r²SCAN+rVV10 gives KBrCl4 [I4/mcm] a net moment of 0.00 μB/atom.